Simulation summary

formula; case; functional; remark; result
isolated system of one neutral nitrogen atom and one neutral phosphorus atom; lowest-energy state found, zero impact parameter, as a function of c.m. collision energy; scalar-relativistic CCSD(T); not checked against measurements; "distance of closest approach (at 1 eV) 1.161 Å; distance of closest approach (at 3 eV) 1.130 Å; distance of closest approach (at 10 eV) 1.053 Å; distance of closest approach (at 30 eV) 0.927 Å; distance of closest approach (at 100 eV) 0.723 Å; distance of closest approach (at 300 eV) 0.4936 Å"
isolated system of one neutral yttrium atom and one neutral hafnium atom; lowest-energy state found, zero impact parameter, as a function of c.m. collision energy; scalar-relativistic CCSD(T); not checked against measurements; "distance of closest approach (at 300 eV) 0.935 Å; distance of closest approach (at 1000 eV) 0.693 Å; distance of closest approach (at 3000 eV) 0.513 Å"
an isolated pair of neutral Sc and Ta atoms; lowest electronic state found, head-on collision, by centre-of-mass energy; scalar-relativistic PBE0; "not checked against measurements; lacks spin-orbit coupling, which matters here"; "distance of closest approach (at 1 eV) 1.770 Å; distance of closest approach (at 3 eV) 1.678 Å; distance of closest approach (at 10 eV) 1.513 Å; distance of closest approach (at 30 eV) 1.316 Å; distance of closest approach (at 100 eV) 1.062 Å"
isolated system of one neutral helium atom and one neutral lutetium atom; lowest-energy state found, zero impact parameter, as a function of c.m. collision energy; scalar-relativistic PBE0; not checked against measurements; "distance of closest approach (at 1 eV) 1.804 Å; distance of closest approach (at 3 eV) 1.501 Å; distance of closest approach (at 10 eV) 1.204 Å; distance of closest approach (at 30 eV) 0.932 Å; distance of closest approach (at 100 eV) 0.660 Å; distance of closest approach (at 300 eV) 0.4653 Å"
isolated system of one neutral fluorine atom and one neutral lanthanum atom; lowest-energy state found, zero impact parameter, as a function of c.m. collision energy; scalar-relativistic MP2; not checked against measurements; "distance of closest approach (at 1 eV) 1.455 Å; distance of closest approach (at 3 eV) 1.412 Å; distance of closest approach (at 10 eV) 1.304 Å; distance of closest approach (at 30 eV) 1.141 Å; distance of closest approach (at 100 eV) 0.929 Å; distance of closest approach (at 300 eV) 0.723 Å"
isolated system of one neutral oxygen atom and one neutral antimony atom; lowest-energy state found, zero impact parameter, as a function of c.m. collision energy; scalar-relativistic LDA; not checked against measurements; "distance of closest approach (at 1000 eV) 0.469 Å; distance of closest approach (at 3000 eV) 0.3029 Å"
an isolated pair of neutral Ta atoms; lowest electronic state found, head-on collision, by centre-of-mass energy; scalar-relativistic LDA; not checked against measurements; "distance of closest approach (at 300 eV) 0.966 Å; distance of closest approach (at 1000 eV) 0.749 Å; distance of closest approach (at 3000 eV) 0.573 Å"
isolated system of one neutral chlorine atom and one neutral cesium atom; lowest-energy state found, zero impact parameter, as a function of c.m. collision energy; scalar-relativistic Hartree-Fock; not checked against measurements; "distance of closest approach (at 1000 eV) 0.596 Å; distance of closest approach (at 3000 eV) 0.4013 Å"